Calculated properties

Q: What does r2SCAN+rVV10 give for a cluster of 5 Sn atoms on a MoSe2 monolayer (most stable horizontal arrangement)?
A: The shortest Sn-Sn distance in the cluster is 2.87 Å, the shortest interatomic distance to Se in the surface is 2.91 Å, the sum of the Bader charges of the cluster atoms is 0.49 e, the net spin magnetisation of the cluster by Hirshfeld partitioning is 0.0 Bohr magnetons and the adhesion energy relative to the free cluster frozen in its supported geometry (positive = bound) is 1.27 eV.